DFT results

The (001) facet of Pt8PdAl2 [#12] (film thickness 5.9 Å) was studied in PBEsol, where its theoretical band gap equals 0.00 eV.
The (010) facet of Ba2CN2I2 [#12] (film thickness 4.7 Å) was studied in r2SCAN+SOC, where its theoretical band gap equals 3.74 eV.